DFT results

Within r²SCAN, a sheet of Al8Te4Se3S is found to have a ⟨d<sub>NN</sub>⟩ of 2.519 Å, a thickness excluding van der Waals radii of 5.008 Å, a unit cell dimension a of 7.811 Å, an average bond length from Se to its 3 closest atoms of 2.506 Å and an average bond length from S to its 3 closest atoms of 2.387 Å. A 2D form of MoReSe<sub>4</sub> [Cm] (1 layer) was studied in PBE+D3(BJ), where its ⟨d<sub>NN</sub>⟩ equals 2.516 Å, its thickness excluding van der Waals radii equals 3.609 Å, its unit cell dimension a equals 3.201 Å and its b lattice parameter equals 5.708 Å. Within GGA-PBEsol, a thin film exposing the (110) face of MgSc<sub>2</sub>Al (about 7 Å thick, with Cd for the outermost Mg) is found to have a ⟨d<sub>NN</sub>⟩ of 2.949 Å, a thickness excluding van der Waals radii of 4.921 Å and a minimum distance d<sub>min</sub> from a substitution site to any atom in the rest of the slab of 2.964 Å. The (110) surface of InAlAsSb [P222<sub>1</sub>] (8.8 Å film) was studied in GGA-PBE, where its ⟨d<sub>NN</sub>⟩ equals 2.586 Å, its slab thickness between the outermost nuclei equals 7.541 Å and its min. internuclear distance equals 2.471 Å. The (100) surface of GaInAlN<sub>3</sub> [C2/m] (7.5 Å film) was studied in GGA-PBEsol, where its ⟨d<sub>NN</sub>⟩ equals 2.008 Å, its slab thickness between the outermost nuclei equals 6.935 Å and its min. internuclear distance equals 1.914 Å. A thin film exposing the (110) face of TiO<sub>2</sub> (titanium dioxide) (about 10 Å thick, with Se for the outermost O) was studied in GGA-PBEsol, where its ⟨d<sub>NN</sub>⟩ equals 1.980 Å, its thickness excluding van der Waals radii equals 10.70 Å and its minimum distance d<sub>min</sub> from a substitution site to any atom in the rest of the slab equals 2.526 Å. Within GGA-PBE, the (11-20) surface of InGaAsSb [R3m] (4.4 Å film) is found to have a ⟨d<sub>NN</sub>⟩ of 2.549 Å, a slab thickness between the outermost nuclei of 2.840 Å and a min. internuclear distance of 2.463 Å. The (10-11) surface of NiCu<sub>4</sub> [R-3m] (4.3 Å film) was studied in GGA-PBEsol, where its ⟨d<sub>NN</sub>⟩ equals 2.407 Å, its slab thickness between the outermost nuclei equals 3.446 Å and its min. internuclear distance equals 2.349 Å. Within GGA-PBEsol, the (010) surface of CoCuSi<sub>2</sub> [Pmc2<sub>1</sub>] (17.0 Å film) is found to have a ⟨d<sub>NN</sub>⟩ of 2.290 Å, a slab thickness between the outermost nuclei of 15.76 Å and a min. internuclear distance of 2.241 Å. The (10-10) surface of PdAu [R-3m] (6.5 Å film) was studied in GGA-PBEsol, where its ⟨d<sub>NN</sub>⟩ equals 2.733 Å, its slab thickness between the outermost nuclei equals 5.516 Å and its min. internuclear distance equals 2.675 Å. Within GGA-PBE, the (110) surface of RuZnB<sub>4</sub> [Pmm2] (7.3 Å film) is found to have a ⟨d<sub>NN</sub>⟩ of 1.833 Å, a slab thickness between the outermost nuclei of 5.560 Å and a min. internuclear distance of 1.620 Å. Within GGA-PBEsol, the (11-20) surface of NiAgAl<sub>2</sub> [R-3m] (4.2 Å film) is found to have a ⟨d<sub>NN</sub>⟩ of 2.510 Å, a slab thickness between the outermost nuclei of 2.906 Å and a min. internuclear distance of 2.364 Å. The (100) surface of HfZrO4 [C2/m] (5.9 Å film) was studied in GGA-PBE (remark: doubtful: the cells may differ in a second way, such as a distortion that only some of them made, so their differences needn't come from the stated change), where its ⟨d<sub>NN</sub>⟩ equals 2.093 Å, its slab thickness between the outermost nuclei equals 4.609 Å and its min. internuclear distance equals 2.066 Å. Within GGA-PBE, the (11-20) surface of CuAl3 [R-3m] (7.1 Å film) is found to have a ⟨d<sub>NN</sub>⟩ of 2.611 Å, a slab thickness between the outermost nuclei of 5.606 Å and a min. internuclear distance of 2.501 Å. The (110) surface of Ca<sub>3</sub>BN<sub>3</sub> [P4/mmm] (12.6 Å film) was studied in GGA-PBE, where its ⟨d<sub>NN</sub>⟩ equals 1.895 Å, its slab thickness between the outermost nuclei equals 10.11 Å and its min. internuclear distance equals 1.354 Å. Within GGA-PBEsol, the (010) surface of YNbO<sub>4</sub> (yttrium niobate) [P2/c] (10.8 Å film) is found to have a ⟨d<sub>NN</sub>⟩ of 1.931 Å, a slab thickness between the outermost nuclei of 10.06 Å and a min. internuclear distance of 1.835 Å. Within GGA-PBEsol, the (100) surface of PdF<sub>4</sub> (palladium tetrafluoride) [I4<sub>1</sub>md] (13.2 Å film) is found to have a ⟨d<sub>NN</sub>⟩ of 1.896 Å, a slab thickness between the outermost nuclei of 12.79 Å and a min. internuclear distance of 1.853 Å. A thin film exposing the (0001) face of NbSi<sub>2</sub> (niobium disilicide) (about 9 Å thick, with Cr for the outermost Nb) was studied in GGA-PBEsol, where its ⟨d<sub>NN</sub>⟩ equals 2.496 Å, its thickness excluding van der Waals radii equals 6.577 Å and its minimum distance d<sub>min</sub> from a substitution site to any atom in the rest of the slab equals 2.422 Å. Within GGA-PBEsol, the (001) surface of ZrNb<sub>2</sub>CN<sub>2</sub> [I4/mmm] (6.7 Å film) is found to have a ⟨d<sub>NN</sub>⟩ of 2.157 Å, a slab thickness between the outermost nuclei of 4.618 Å and a min. internuclear distance of 2.063 Å. The (110) surface of B2 TiZn [Pm-3m] (4.4 Å film) was studied in GGA-PBEsol, where its ⟨d<sub>NN</sub>⟩ equals 2.590 Å, its slab thickness between the outermost nuclei equals 3.026 Å and its min. internuclear distance equals 2.532 Å. The (010) surface of GeSiN<sub>2</sub>O [Cc] (8.4 Å film) was studied in LDA, where its ⟨d<sub>NN</sub>⟩ equals 1.682 Å, its slab thickness between the outermost nuclei equals 7.080 Å and its min. internuclear distance equals 1.614 Å. Within GGA-PBE, the (001) surface of C54-titanium disilicide (10.7 Å film) is found to have a ⟨d<sub>NN</sub>⟩ of 2.527 Å, a slab thickness between the outermost nuclei of 8.578 Å and a min. internuclear distance of 2.501 Å. A thin film exposing the (11-20) face of LiSn<sub>2</sub>As<sub>2</sub> (about 8 Å thick, with Al for the outermost Sn) was studied in GGA-PBEsol, where its ⟨d<sub>NN</sub>⟩ equals 2.587 Å, its thickness excluding van der Waals radii equals 6.421 Å and its minimum distance d<sub>min</sub> from a substitution site to any atom in the rest of the slab equals 2.468 Å. Within GGA-PBEsol, the (110) surface of Cu (copper) [Fm-3m] (7.5 Å film) is found to have a ⟨d<sub>NN</sub>⟩ of 2.453 Å, a slab thickness between the outermost nuclei of 6.125 Å and a min. internuclear distance of 2.451 Å.